Computed values

Within r2SCAN shifted to the HSE06 gap, Ca2P2O7·2H2O (space group P-1) is found to have a refractive index n (λ → ∞) of 1.57, an electronic contribution to the dielectric constant of 2.47, an index of refraction n for 589 nm light of 1.58, a Δn(λ → ∞) of 0.015, a 589 nm birefringence of 0.015 and an Abbe value of 80.
NiPd2Sb6 (space group #162) was studied in r²SCAN, where its spectral width of the hyperbolic regime equals 0.00 eV and its average interband dielectric loss factor ε″ over the 800–2500 nm band equals 53.
IrPd3Ge4 (space group #6) was studied in r²SCAN, where its intraband plasma frequency equals 3.86 eV, its rms Fermi velocity ⟨v_F²⟩^(1/2) equals 6.22 ×10⁵ m/s, its bulk resistivity × electron mean free path equals 21.3 ×10⁻¹⁶ Ω m², its minimum plasma frequency equals 2.90 eV, its maximum plasma frequency equals 4.37 eV and its figure of merit ρλ along the optimal transport axis equals 17.2 ×10⁻¹⁶ Ω m².
Pd6CuAl2 (space group #136) was studied in r²SCAN, where its L* (CIELAB colour) equals 82, its CIELAB a* equals -1, its CIE 1976 b* coordinate equals 4 and its C* equals 4.
Within r²SCAN, V5W2Fe (space group I4/mmm) is found to have a ρλ figure of merit along the worst transport axis of 19.7 ×10⁻¹⁶ Ω m².
La4AsP2 (space group #63) was studied in r2SCAN+rVV10, where its La-5d N(EF) per eV per La atom equals 0.71, its La-4f N(EF) per eV per La atom equals 0.066, its As-4s N(EF) per eV per As atom equals 0.005, its As-4p N(EF) per eV per As atom equals 0.056 and its P-3p N(EF) per eV per P atom equals 0.053.
Within r²SCAN, Mg2Rh2AgZn5 (space group #127) is found to have a spectral width of the hyperbolic regime of 0.00 eV and an average interband dielectric loss factor ε″ over the 800–2500 nm band of 52.
Within r²SCAN, SrSiS3 (space group #12) is found to have a me* of 0.72 mₑ.
Rh2SnGe (space group #14) was studied in r²SCAN, where its Rh 4d electron count per atom (filled states) equals 8.4, its EF-referenced center of mass of the occupied Rh 4d partial DOS equals -2.57 eV, its Sn 5s electron count per atom (filled states) equals 1.4, its EF-referenced center of mass of the occupied Sn 5s partial DOS equals -7.56 eV, its Sn 5p electron count per atom (filled states) equals 2.4 and its EF-referenced center of mass of the occupied Sn 5p partial DOS equals -3.35 eV.
C12H12ClCuN5O6 (space group #2) was studied in r2SCAN+rVV10, where its n-type DOS effective mass equals 22 mₑ, its Nc at 300 K equals 2.7e+21 cm^-3, its energy offset of the next same-spin conduction band equals 0.83 eV, its DOS effective mass m*_DOS (holes) equals 19 mₑ, its effective DOS Nv (T = 300 K) equals 2.1e+21 cm^-3 and its VB1–VB2 splitting in the spin channel of the VBM equals 0.01 eV.
Within r2SCAN+rVV10 shifted to the HSE06 gap, YTeO3(NO3) (space group #64) is found to have a direct absorption edge (α = 1 μm⁻¹) of 4.40 eV, a calculated excess of the optical onset over the energy gap of 0.19 eV, a direct absorption edge (α = 10 μm⁻¹) of 4.48 eV, a linear absorption coefficient (direct transitions, 589 nm) of 0.00 per μm and an ideal solar cell efficiency η (thickness L = 0.5 μm, direct absorption) of 0.0 %.
Ca4InBi (space group #123) was studied in r²SCAN, where its percentage of solar radiation absorbed by an opaque slab equals 63 %, its light transmittance τv of a 10 nm layer equals 38 %, its spectral width of the hyperbolic regime equals 0.00 eV and its average interband dielectric loss factor ε″ over the 800–2500 nm band equals 7.6.
Sc6Pt5Sn (space group P2/m) was studied in r²SCAN, where its average Bader charge of Sc equals 1.64 e, its average Bader charge of Pt equals -1.82 e and its average Bader charge of Sn equals -0.73 e.
Fe3Ni (space group Fm-3m) was studied in r²SCAN, where its formation energy from the elements equals -0.04 eV/atom.
Within r²SCAN, Ba2Pt4Ga3Bi (space group P-4m2) is found to have an imaginary part of the interband dielectric function at 0.5 eV of 71, an imaginary part of the interband dielectric function at 0.75 eV of 48, an imaginary part of the interband dielectric function at 1 eV of 33, an imaginary part of the interband dielectric function at 1.25 eV of 28, an imaginary part of the interband dielectric function at 1.5 eV of 25 and an imaginary part of the interband dielectric function at 2 eV of 15.
BaCa3Pt (space group #221) was studied in r²SCAN, where its Ba 5p electron count per atom (filled states) equals 6.0, its EF-referenced center of mass of the occupied Ba 5p partial DOS equals -14.80 eV, its Pt 5d electron count per atom (filled states) equals 9.6 and its EF-referenced center of mass of the occupied Pt 5d partial DOS equals -3.02 eV.